Formula & Space group & System & Functional & Remark & Result \\
\hline
La6GeBi2 & Amm2 & - & mBEEF & doubtful: it includes the strain energy of another functional's geometry & enthalpy of formation -0.77 eV atom⁻¹ \\
Cu3Ag2 & R-3m & - & HSE06 & - & D(E) averaged from about 0.2 eV below to about 0.2 eV above EF 0.235 states/eV per atom \\
GaBAs2 & R3m & using the InBAs2 cell parameters & r2SCAN & - & mean NN distance 2.283 Å; average nearest-neighbor distance at the 4-coordinate Ga site 2.480 Å \\
Ni3Co3VMn & Amm2 & - & r2SCAN & doubtful & D(E) averaged from about 0.2 eV below to about 0.2 eV above EF 0.631 states/eV per atom; spin polarization ratio near the Fermi energy -37.99 %; largest atomic spin magnetic moment 3.396 μB \\
Ru2Mo2W & I4mm & - & PBEsol & - & enthalpy of formation 0.18 eV atom⁻¹ \\
Co2Fe & Cmmm & - & PBEsol & not the ground state & magnetic moment 0.63 μB/atom \\
H4Pb2CuO4I2 & P4mm & - & HSE06 & - & magnetic moment 0.08 μB/atom \\
Al5B2P5As2 & Imm2 & - & GFN1-xTB (tight binding) & - & average volume per atom 18.7 A^3/atom \\
FePt2Ni & P4/mmm & - & PBEsol+DMFT & - & largest persistent d-electron local moment in the paramagnet 2.820 μB; largest instantaneous d-shell moment m_inst 2.983 μB \\
SnHf2SiO8 & Imm2 & - & HSE06@PBE & - & calculated direct band gap 4.405 eV \\
ordered Hf0.75Zr0.25Ru & C2/m & - & HSE06 & - & D(E) averaged from about 0.4 eV below to about 0.4 eV above EF 0.161 states/eV per atom \\
GaSiO3 & P-31m & +0.75% [1-100]/[0001] shear strain & BLYP & - & hole effective mass (harmonic mean over directions) 0.534 mₑ; strain energy 0.085 meV atom⁻¹; shear stress 0.291 GPa \\
Ni6PtCoSi8 & Pm & - & PET-OMat-S (machine-learned potential) & without LO-TO splitting & highest phonon wavenumber at q = 0 (without LO–TO splitting) 432 cm^-1 \\
HfSnPtSe6 & R3 & - & PET-OMat-S+D3(BJ) (machine-learned potential) & doubtful: it relaxed to a cell whose proportions differ from the given one's by over 8% & single-crystal elastic constant C44 14.43 GPa; νH 0.369 \\
SrZrO3 (strontium zirconium oxide) & Cmcm & +1.8% [100]/[001] shear strain & HSE06 & - & calculated energy gap 5.09 eV \\
Cd4Sb2S & I4/mmm & - & PBEsol+D3(BJ) & - & average volume per atom 25.6 A^3/atom \\
TaIr3Al2 & P4/mmm & - & PET-OMAD-S (machine-learned potential) & - & lowest zone-center optical phonon frequency (negative if imaginary) 83.81 cm^-1 \\
Y5Ti3Sb8 & R-3m & - & r2SCAN & - & average volume per atom 26.6 A^3/atom \\
Nb2TaSi2 & P4/mbm & +1.6% biaxial strain parallel to (110) & TPSS & - & D(E) averaged from about 0.2 eV below to about 0.2 eV above EF 0.610 states/eV per atom \\
C2Cl3N & P21/c & under 1.5 GPa pressure & B3LYP+SOC & - & calculated direct band gap 6.122 eV \\
NiPt2Co3Pd2 & I-4m2 & +1.5% (100) biaxial strain, out-of-plane dimension fixed & r2SCAN & - & calculated energy gap 0.00 eV \\
Hg3HfSe2Br6 & P21/c & - & PET-OMat-S (machine-learned potential) & - & average volume per atom 33.3 A^3/atom \\
Mn2Au4Ni3 & C2/m & - & r2SCAN & - & average volume per atom 14.5 A^3/atom \\
AlBiO3 & C2/m & +1% biaxial strain in the (001) plane & HSE06 & - & calculated energy gap 3.57 eV \\
In3AgAs2Te2 & P-4m2 & - & PET-OMat-S (machine-learned potential) & - & enthalpy of formation -0.26 eV atom⁻¹ \\
L12 Co3Ta & - & +2.25% [001]/[110] shear strain & PBEsol & - & D(E) averaged from about 0.2 eV below to about 0.2 eV above EF 0.996 states/eV per atom; average electron speed at the Fermi level 2.518 10⁵ m/s; strain energy 3.474 meV atom⁻¹; shear stress 4.264 GPa \\
AmOBr (americium(III) oxybromide) & - & 2D sheet, isotropic in-plane strain of +0.75% & LDA+U+SOC & - & EA 4.37 eV \\
CuNi5Zn2 & I4/mmm & - & PBEsol & - & D(E) averaged from about 0.2 eV below to about 0.2 eV above EF 1.096 states/eV per atom; spin polarization ratio near the Fermi energy -21.76 %; largest atomic spin magnetic moment 0.287 μB \\
CuCo2NbTi & Cmmm & - & optPBE-vdW & - & D(E) averaged from about 0.4 eV below to about 0.4 eV above EF 0.873 states/eV per atom \\
AlHf2NbO8 & I-4m2 & -1.6% biaxial strain in the (001) plane & PBEsol & - & median optical transition energy 8.123 eV; strain energy 7.572 meV atom⁻¹; average in-plane normal stress (+ tensile, − compressive) -6.194 GPa \\
BiSnCa2O6 & R3 & - & r2SCAN & - & D(E) averaged from about 0.2 eV below to about 0.2 eV above EF 0.254 states/eV per atom \\
Zn3FeHf4 & P4/mmm & AFM, alternating (100) planes & PBEsol & - & magnetic moment 0.00 μB/atom \\